DFT results

amorphous Nd0.9Hf0.1O1.55 on GaN by r2SCAN with hybrid band edges (remark: a learned potential made the glass; 4f levels left out) -> VBO (barrier for holes from GaN into Nd₀.₉Hf₀.₁O₁.₅₅) 0.306 eV
MoSi₂(101)/tetragonal PbTiO₃(100) by r2SCAN+rVV10 with HSE06 band edges (remark: this method failed a lab check: a barrier's change between two metals on one substrate) -> ΦBn 0.497 eV, ΦBp 2.36 eV
Cc Ga2Se3(010) on Fm-3m ThO2(110) by r2SCAN+rVV10 with HSE06 band edges -> valence band step from ThO₂ to Ga₂Se₃ 2.82 eV, conduction band step from ThO₂ to Ga₂Se₃ -1.15 eV
ZrB₂(11-20) grown on Cu(100), fit 2 by r2SCAN+rVV10 -> work of separation W_sep 3.66 J/m², shortest film–substrate distance 2.13 Å, Φ(ZrB₂) − Φ(Cu) -0.640 eV
double perovskite calcium orthotellurate by r2SCAN -> calculated electronic band gap 4.3 eV
Fm-3m TiC(100) on I41/amd ZrSiO4(110) by r2SCAN+rVV10 -> shortest film–substrate distance 2.15 Å, interfacial dipole shift -0.272 eV
BiClTe/TeO₂ heterobilayer by r2SCAN+rVV10 with HSE06 band edges -> conduction band step from TeO₂ to BiClTe -1.46 eV
Te(10-10)/ZnSnAs₂(101) by r2SCAN+rVV10 with HSE06 band edges -> valence band step from ZnSnAs₂ to Te 0.478 eV, conduction band step from ZnSnAs₂ to Te 0.246 eV
LaInO (#129) by r2SCAN -> mass of Al taken up in step 1 relative to initial sample mass 1.7 %
NbBO₄(110)/Pb₂O₃(10-1) by r2SCAN+rVV10 with HSE06 band edges -> valence band step from Pb₂O₃ to NbBO₄ -1.12 eV, conduction band step from Pb₂O₃ to NbBO₄ 1.19 eV
PbS(100) grown on CaO₂(001) by r2SCAN+rVV10 -> work of separation W_sep 0.426 J/m², shortest film–substrate distance 2.86 Å, interfacial dipole shift 0.196 eV
P-43m Cu3VS4(110) on I-42d CuGaS2(110) by r2SCAN+rVV10 -> work of separation W_sep 0.843 J/m², shortest film–substrate distance 2.18 Å, interfacial dipole shift -0.420 eV
interface of Ge with Al₀.₇₅Ga₀.₂₅As on a (110) Ge substrate by HSE06 + SOC -> valence band step from Al₀.₇₅Ga₀.₂₅As to Ge 1.09 eV, calculated Eg(Ge) 0.716 eV, calculated Eg(Al₀.₇₅Ga₀.₂₅As) 1.95 eV
BaS(100) grown on SiB₃(100) by r2SCAN+rVV10 -> work of separation W_sep 1.26 J/m², shortest film–substrate distance 1.96 Å, interfacial dipole shift -3.10 eV
CoSi₂(111) grown on LuNbO₄(110), fit 3 by r2SCAN+rVV10 -> shortest film–substrate distance 1.75 Å, interfacial dipole shift 2.46 eV
bilayer Bi2Te2S by r2SCAN+rVV10 (remark: this method failed a lab check: work of separation) -> ideal work of separation 0.289 J/m²